DFT results

Compound  Symmetry  System  Method  Remark  Result
Al3Ge2La  P63/mmc  neutral germanium vacancy, 48 atoms per supercell  GGA-PBEsol  -  near-Fermi-level density of states (DOS, window half-width ≈ 0.4 eV) 0.445 states/eV per atom
MoN2Zr  P-6m2  neutral molybdenum self-interstitial, 32 atoms per supercell  r2SCAN+SOC  -  near-Fermi-level density of states (DOS, window half-width ≈ 0.4 eV) 0.429 states/eV per atom
Ir3La2MnP4  P-4m2  titanium replacing manganese, 1/4 substitution  r²SCAN  -  near-Fermi-level density of states (DOS, window half-width ≈ 0.4 eV) 0.376 states/eV per atom; DOS spin polarization near E_F 7.62 %; net μ_spin per cell 10.87 μ_B; maximum local spin moment 3.750 μ_B
L12 AuCu3  -  indium replacing copper, 8.33% In doping  GGA-PBEsol  -  near-Fermi-level density of states (DOS, window half-width ≈ 0.4 eV) 0.311 states/eV per atom
Cu3Sn  P63/mmc  -  HSE  -  near-Fermi-level density of states (DOS, window half-width ≈ 0.4 eV) 0.235 states/eV per atom
Sr2RhCoSi2  P-4m2  -  r²SCAN  -  near-Fermi-level density of states (DOS, window half-width ≈ 0.4 eV) 0.506 states/eV per atom
Ir3Ga2Al  P4/mmm  -  LDA (VWN)  doubtful: the average over energy may be far from the value at the Fermi level itself, and can even change the other way  near-Fermi-level density of states (DOS, window half-width ≈ 0.4 eV) 0.394 states/eV per atom
Be2Hf  P6/mmm  neutral nitrogen interstitial, 36 atoms per supercell  r²SCAN  -  near-Fermi-level density of states (DOS, window half-width ≈ 0.4 eV) 0.461 states/eV per atom